Calculated properties

Crystal & Symmetry & System & Method & Remark & Result \\
\hline
O$_8$Ti$_3$W & C222, #21 & under biaxial strain of -3% in the (010) plane & PW91 & - & net moment 0.13 μB/atom \\
MoS$_4$Sn & P3m1, #156 & at 2 GPa & AM05 & - & theoretical band gap 0.00 eV \\
AlB$_2$N$_3$ & Cmc2$_1$, #36 & - & PBE & - & longest distance from B to its first shell of neighbours 1.646 Å \\
CdSeTe$_2$Zn$_2$ & Cm, #8 & under biaxial strain of +1.2% in the (010) plane & r²SCAN & - & hole mass (harmonic mean over directions) 0.238 m_e; energy relative to the unstrained cell 2.396 meV/atom; mean in-plane stress, positive in tension 1.114 GPa \\
CrFe$_3$ & R$\bar{3}$m, #166 & - & vdW-DF & not the ground state; doubtful: it includes the strain energy of another functional's geometry & energy of formation 0.22 eV/atom \\
Sn$_3$Ti$_5$ & P6$_3$/mcm, #193 & biaxially strained by +2.4% in the (0001) plane, cell otherwise fixed & PET-OMat-S (machine-learned potential) & - & energy relative to the unstrained cell 18.00 meV/atom; mean in-plane stress, positive in tension 5.894 GPa \\
Ti4CN3 & R-3m & +1.5% biaxial strain in the (0001) plane & PET-OMAD-S (machine-learned potential) & - & volume 9.6 Å³/atom \\
Si$_{11}$Sn & P3m1, #156 & under biaxial strain of -2.25% in the (0001) plane & PBEsol & - & density of states within about 0.4 eV of the Fermi level 0.096 states/eV per atom; energy relative to the unstrained cell 14.08 meV/atom; mean in-plane stress, positive in tension -4.774 GPa \\